BN: monolayer hexagonal BN with 3 Si added, structure 7e88e7 was studied in r2SCAN, where its energy from the start equals -8.01 eV. Si: silicon with 1 Li and 1 H added, and 1 Si removed, in charge state −2, structure 9c0424 was studied in PBEsol, where its energy from the start equals -0.68 eV. Within PBEsol, HfO₂ in the polar orthorhombic phase after addition of 1 Al, 1 La and 1 O and removal of 2 Hf (q = −2, structure 627913) is found to have an energy from the start of -0.52 eV. Within PBEsol, Al2O3: α-Al2O3 with 1 O and 4 H added, in charge state +2, structure 0f4edf is found to have an energy from the start of -1.19 eV. Within PBEsol, SiC: 4H-SiC with 2 C and 3 O added, in charge state −1, structure 5bd6dd is found to have an energy from the start of -5.50 eV. Within PBEsol, SiO2: α-quartz with 1 B, 1 Na and 1 H added, and 1 O removed, in charge state +2, structure b605af is found to have an energy from the start of 0.90 eV. Within PBEsol, GaN: GaN with 1 C added and 2 N removed, in charge state −1, structure abd01a is found to have an energy from the start of -4.35 eV. Within PBEsol, ZrO2: monoclinic ZrO2 with 3 C and 1 H added, and 2 O removed, in charge state +1, structure 61a56d is found to have an energy from the start of 0.80 eV. C: diamond with 1 B and 1 S added, and 4 C removed, structure 6ceaf6 was studied in r2SCAN, where its energy from the start equals -0.67 eV. WS2: monolayer WS2 with 4 O added and 1 S removed, structure 40a035 was studied in PBEsol, where its energy from the start equals -4.88 eV. Within PBEsol, MoSe2: monolayer MoSe2 with 1 Mo, 1 Ti and 1 H added, structure b249c3 is found to have an energy from the start of -0.53 eV.